{"formula": "Ca3WO6", "sg": "Fm-3m", "case": "under an applied pressure of 3 GPa", "xc": "DFT (r2SCAN)", "length of lattice vector a [Å]": 8.140, "mass density [g/cc]": 4.927, "average nearest-neighbor distance [Å]": 2.124}
{"formula": "BaMnNiP2", "sg": "I-4m2", "xc": "DFT (r2SCAN)", "length of lattice vector a [Å]": 3.770, "c lattice constant [Å]": 12.71, "mass density [g/cc]": 5.754, "average nearest-neighbor distance [Å]": 2.444, "minimum distance from Ba to its nearest neighbors [Å]": 3.333, "longest Ba–neighbour distance in the first coordination sphere [Å]": 3.770}
{"formula": "Tl2Te", "sg": "P-3m1", "case": "ε_biax = +1.5% in the (0001) plane", "xc": "hybrid DFT (HSE06)", "remark": "doubtful: two programs disagree under PBEsol", "length of lattice vector a [Å]": 4.886, "longest Tl–neighbour distance in the first coordination sphere [Å]": 3.591}
{"formula": "Na2AgAuTe2", "sg": "P-6m2", "xc": "DFT (r2SCAN)", "length of lattice vector a [Å]": 4.702, "c lattice constant [Å]": 8.331, "mass density [g/cc]": 6.308, "average nearest-neighbor distance [Å]": 2.950}
{"formula": "Sc6Mn3AlGa2C3", "sg": "C2/m", "case": "ε_[100] = -2.4%, uniaxial", "xc": "DFT (r2SCAN)", "length of lattice vector a [Å]": 9.538, "lattice parameter b [Å]": 6.479, "c lattice constant [Å]": 7.404, "mass density [g/cc]": 4.698, "average nearest-neighbor distance [Å]": 2.213, "minimum distance from C to its nearest neighbors [Å]": 1.830}
{"formula": "ScMn3Pd12", "sg": "P4/mmm", "xc": "DFT (PBEsol)", "length of lattice vector a [Å]": 3.878, "c lattice constant [Å]": 15.49, "mass density [g/cc]": 10.60, "average nearest-neighbor distance [Å]": 2.724}
{"formula": "MnHgCl2", "sg": "C2/m", "xc": "DFT (PBEsol)", "length of lattice vector a [Å]": 6.152, "lattice parameter b [Å]": 3.576, "c lattice constant [Å]": 9.495, "mass density [g/cc]": 5.319, "average nearest-neighbor distance [Å]": 2.761, "β (conventional cell) [degrees]": 102.6}
{"formula": "Cr3Co3C", "sg": "Fd-3m", "xc": "DFT (PBE)", "length of lattice vector a [Å]": 10.50}
{"formula": "Zr2HfS2Se4", "sg": "P3m1", "case": "ε_biax = -0.75% in the (0001) plane", "xc": "r2SCAN+rVV10", "length of lattice vector a [Å]": 3.708, "c lattice constant [Å]": 18.34, "mass density [g/cc]": 5.634, "average nearest-neighbor distance [Å]": 2.622, "minimum distance from Hf to its nearest neighbors [Å]": 2.544, "longest Hf–neighbour distance in the first coordination sphere [Å]": 2.670}
{"formula": "PbSrPBr", "sg": "R3m", "case": "ε_[1-100] = +1%, uniaxial", "xc": "r2SCAN+rVV10", "length of lattice vector a [Å]": 4.278, "c lattice constant [Å]": 23.59, "mass density [g/cc]": 5.439, "average nearest-neighbor distance [Å]": 2.948, "minimum distance from P to its nearest neighbors [Å]": 2.841, "longest P–neighbour distance in the first coordination sphere [Å]": 3.037}
{"formula": "CaGa2AsPO7", "sg": "R3", "xc": "hybrid DFT (HSE06)", "length of lattice vector a [Å]": 5.119, "c lattice constant [Å]": 23.96, "mass density [g/cc]": 3.641, "average nearest-neighbor distance [Å]": 1.777}
{"formula": "SrNi4O8", "sg": "R-3m", "xc": "DFT (r2SCAN)", "length of lattice vector a [Å]": 5.669, "c lattice constant [Å]": 17.87, "mass density [g/cc]": 4.511, "average nearest-neighbor distance [Å]": 1.936}